Calculations on orthorhombic Pb$_3$HfNb$_2$O$_9$ [#65] (+1% (001) biaxial strain) with r2SCAN meta-GGA yield a lattice parameter a of 5.837 angstrom, a cell parameter along the b axis of 17.45 angstrom, a c of 4.052 angstrom, a crystal density of 9.089 g/cm³, a mean nearest-neighbour distance of 2.204 angstrom and a shortest center-to-vertex distance in the Nb coordination polyhedron of 2.022 angstrom.